Task: estimate the r²SCAN+rVV10 result for Rb2GeCl5F (I4mm).
Answer: electron effective mass m* 0.59 m_0

Task: estimate the r²SCAN+rVV10 result for AgNbO(SeO3)2 (Cmcm).
Answer: electron effective mass m* 1.60 m_0

Task: estimate the r²SCAN+rVV10 result for CdCu2I4 (P-42m).
Answer: electron effective mass m* 0.26 m_0

Q: What does r²SCAN+rVV10 give for C10H8CdClN3O2 (P-1)?
A: The electron effective mass m* is 3.20 m_0.

Q: What does r2SCAN give for Ba3CaGe2O6 (P-3m1)?
A: The electron effective mass m* is 1.10 m_0.

Q: What does r²SCAN+U give for FeSr3LiO6 (R-3c)?
A: The electron effective mass m* is 5.90 m_0.

Q: What does r²SCAN+rVV10 give for LaTlS2 (R-3m)?
A: The electron effective mass m* is 1.70 m_0.

Q: What does r2SCAN give for IrPr3O7 (Cmcm)?
A: The electron effective mass m* is 3.50 m_0.

Q: What does r2SCAN give for RbRhF4 (I4/mcm)?
A: The electron effective mass m* is 3.40 m_0.

Q: What does r2SCAN give for ZrUTl2O6 (Fm-3m)?
A: The electron effective mass m* is 11.00 m_0.

Q: What does r²SCAN+rVV10 give for AlInCs2Cl6 (Fm-3m)?
A: The electron effective mass m* is 0.45 m_0.

Q: What does r2SCAN give for CuMgH3 (Ama2)?
A: The electron effective mass m* is 0.41 m_0.

Task: estimate the r²SCAN+rVV10 result for TaGaOBr4 (C2).
Answer: electron effective mass m* 0.93 m_0

Task: estimate the r²SCAN+rVV10 result for Sr6N3HI2 (P-3m1).
Answer: electron effective mass m* 0.76 m_0

Q: What does r2SCAN give for TiZr4Pb5O15 (P1)?
A: The electron effective mass m* is 2.60 m_0.

Q: What does r2SCAN give for GaCaBaF7 (P2/c)?
A: The electron effective mass m* is 0.58 m_0.

Q: What does r2SCAN give for CrCuS2 (P3m1)?
A: The electron effective mass m* is 2.20 m_0.

Q: What does r²SCAN+rVV10 give for FrHBrCl (Pm)?
A: The electron effective mass m* is 0.44 m_0.

Task: estimate the r²SCAN+rVV10 result for C10H13BrO4S (P-1).
Answer: electron effective mass m* 25.00 m_0

Q: What does r2SCAN give for PbMnPaO6 (C2)?
A: The electron effective mass m* is 1.50 m_0.

Task: estimate the r²SCAN+rVV10 result for MoO2IBr (Cc).
Answer: electron effective mass m* 0.72 m_0

Q: What does r²SCAN+U give for Ta2NiZn2O8 (C2/c)?
A: The electron effective mass m* is 3.30 m_0.

Q: What does r²SCAN+U+rVV10 give for SnMnGe2Br8 (P-1)?
A: The electron effective mass m* is 0.58 m_0.

Task: estimate the r2SCAN result for OsMg2H6 (Fm-3m).
Answer: electron effective mass m* 0.74 m_0

Task: estimate the r2SCAN result for Ag5RbS3 (P-62c).
Answer: electron effective mass m* 0.19 m_0

Q: What does r²SCAN+rVV10 give for C24H18N4O6PdS2 (P-1)?
A: The electron effective mass m* is 8.40 m_0.

Q: What does r²SCAN+rVV10 give for AuSr2Sb (Fm-3m)?
A: The electron effective mass m* is 0.18 m_0.

Task: estimate the r²SCAN+rVV10 result for BaEuI4 (C2/c).
Answer: electron effective mass m* 2.10 m_0

Q: What does r²SCAN+rVV10 give for CeOI2 (R3m)?
A: The electron effective mass m* is 47.00 m_0.

Q: What does r²SCAN+rVV10 give for Mg2Sn2As3P (C2)?
A: The electron effective mass m* is 0.12 m_0.

Task: estimate the r²SCAN+rVV10 result for C16H12O2S2 (P21/c).
Answer: electron effective mass m* 3.40 m_0

Q: What does r2SCAN give for AgSeF5 (Cc)?
A: The electron effective mass m* is 1.40 m_0.